At the GFN1-xTB (tight binding) level, O at the C position in Si₂CGe (space group Pmm2) (on 1 of 8 sublattice sites) shows a N(E) within ~0.4 eV of EF of 0.154 states/eV per atom. At the r2SCAN level, WC-type NbN shows a N(E) within ~0.4 eV of EF of 0.098 states/eV per atom.